With PBEsol, we obtain for Pb5STe4 in I4/mmm (remark: doubtful: the gap is so narrow that the bands may be inverted) a hole mass (harmonic mean over directions) of 0.113 m_e.
Calculations on AgCrSSe in R3m with SCAN yield a hole mass (harmonic mean over directions) of 0.530 m_e and a largest spin moment on one atom of 3.030 μB.